Computed values

We ran PBEsol (partly with r2SCAN force constants) + T-matrix and Boltzmann transport on Co on Si's site in diamond cubic Si (Fd-3m) (neutral, 1 unpaired electron) (remark: the same calculation in r2SCAN missed its lab check; leaves out scattering by the defect's spin or reorientation; rough, as its electronic state depends on the k-points) and found that its phononic thermal conductivity at 300 K with 1 × 10¹⁷ defects per cubic centimeter is 129 W m-1 K-1, its κ_L at 300 K with 1 × 10¹⁸ defects/cm³ is 117 W m-1 K-1, its κ_L at 300 K with 1 × 10¹⁹ defects/cm³ is 86.3 W m-1 K-1 and its lattice thermal conductivity (LTC) with 1 × 10^20 defects/cm^3 at T = 300 K is 40.8 W m-1 K-1.

When an interstitial oxygen atom (O_{i}) in cubic boron nitride (defect charge -2, concentration 1e20 cm⁻³, carrier-phonon scattering not included) is calculated with r2SCAN + T-matrix and Boltzmann transport (remark: this method missed its lab check on dopants that give free carriers; the defect's scattering is probably a little low), the 300 K lattice thermal conductivity with phonon MFPs boundary-limited to 20 nm is 45.0 W m-1 K-1, the 300 K lattice thermal conductivity with phonon MFPs boundary-limited to 100 nm is 90.9 W m-1 K-1 and the 300 K lattice thermal conductivity with phonon MFPs boundary-limited to 1000 nm is 158 W m-1 K-1.